Simulation summary

According to DFT (r2SCAN), Al₂RbCsF₈ (space group R3̄, No. 148) has an occupation n_5p per Cs atom of 5.9, a Cs 5p-band center vs. VBM (occupied states) of -3.78 eV, an occupation n_4p per Rb atom of 6.0, a Rb 4p-band center vs. VBM (occupied states) of -5.88 eV, an occupation n_3p per Al atom of 0.5 and an Al 3p-band center vs. VBM (occupied states) of -1.75 eV. At the DFT (r2SCAN) level, AlAg₂F₅ (space group Immm, No. 71) shows a CBM effective mass of 0.58 m0. According to r²SCAN+rVV10, BaLi₂CsCl₅ (space group P4/mmm, No. 123) has an average Bader volume of Cs of 36.6 Å^3, an average Bader volume of Li of 3.8 Å^3, an average Bader volume of Ba of 25.8 Å^3 and an average Bader volume of Cl of 32.9 Å^3. According to DFT (r2SCAN), Cs2RbNpO5 (space group Immm) has an electron density-of-states effective mass of 40 m0, a conduction band effective density of states Nc at 300 K of 6.4e+21 cm^-3, an energy separation to the next conduction band of 0.62 eV, a hole effective mass mh* of 2.8 m0, an effective hole mass for density of states calculations of 4.4 m0 and an effective valence band density of states (300 K) of 2.3e+20 cm^-3. At the hybrid DFT (HSE06) level, SnS₂ (space group R3̄m, No. 166) shows a calculated band gap Eg of 2.26 eV. In experiments on SnS2 (phase not stated), the band gap is 2.18 eV (bulk). According to r²SCAN+U, GaFeF₅ (space group C2/m, No. 12) has an elastic constant C11 of 44.2 GPa, an elastic constant C12 of 19.5 GPa, an elastic constant C13 of 37.1 GPa, an elastic constant C22 of 241 GPa, an elastic constant C23 of 33.2 GPa and an elastic constant C33 of 95.3 GPa. At the r²SCAN+U shifted to the HSE06 gap level, BiFeAs₂O₈ (space group I4̄m2, No. 119) shows a n(0) of 2.13, a high-frequency dielectric constant ε∞ of 4.53, a n(589 nm) of 2.27, a long-wavelength Δn of 0.123, a Δn at 589 nm of 0.170 and an E_onset (direct absorption, α = 1/μm) of 1.88 eV. At the r²SCAN+rVV10 level, ErCo(CN)₆·4H₂O (space group Cmcm, No. 63) shows an average Bader volume of Er of 12.4 Å^3, an average Bader volume of Co of 7.7 Å^3, an average Bader volume of C of 10.2 Å^3, an average Bader volume of O of 18.7 Å^3, an average Bader volume of N of 19.5 Å^3 and an average Bader volume of H of 2.1 Å^3. According to r²SCAN+U+rVV10, C18H30Ni2O24Zn (space group C2) has an enthalpy of formation of -0.88 eV atom⁻¹. At the DFT (r2SCAN) level, Cs2RbFe(CN)6 (space group P21/c) shows an occupation n_2p per C atom of 2.5, a C 2p-band center vs. VBM (occupied states) of -3.38 eV, an occupation n_2p per N atom of 3.7 and a N 2p-band center vs. VBM (occupied states) of -2.70 eV. At the r²SCAN+rVV10 level, Bi₂Mg₂KCs (space group P4mm, No. 99) shows an enthalpy of formation of -0.62 eV atom⁻¹. According to hybrid DFT (HSE06), Cs₂GeI₄ (space group I4/mmm, No. 139) has a calculated band gap Eg of 1.35 eV. According to DFT (r2SCAN), InPt₄Rh₄ (space group I4/mmm, No. 139) has a V/N of 15.0 Å3/atom. According to r²SCAN+rVV10, PaSe₂S (space group P2₁/m, No. 11) has a closest Se–Se contact distance of 2.66 Å and a dNN(Pa–S) of 2.76 Å. At the r²SCAN+U shifted to the HSE06 gap level, UBaTlBr₆ (space group P3̄1c, No. 163) shows an E_onset (direct absorption, α = 1/μm) of 2.98 eV, a calculated absorption onset relative to the band gap of 0.01 eV, an E_onset (direct absorption, α = 10/μm) of 5.34 eV, an α_dir(589 nm) of 0.00 per μm and a photovoltaic efficiency limit of a 0.5 μm film from direct optical transitions of 4.6 %. According to DFT (r2SCAN), Ag₄Mg₃ (space group I4/mmm, No. 139) has an intensity reflection coefficient at 450 nm of 81 %, an intensity reflection coefficient at 550 nm of 74 %, an intensity reflection coefficient at 633 nm of 73 % and an intensity reflection coefficient at 650 nm of 73 %.